DFT results

With LDA, we obtain for KMgZn3AsO3 (Amm2) (remark: doubtful: it includes the strain energy of another functional's geometry) an alloy formation enthalpy from the P-6m2 parent compounds KZn4AsO3 and KMg4AsO3 of 6.317 meV per atom.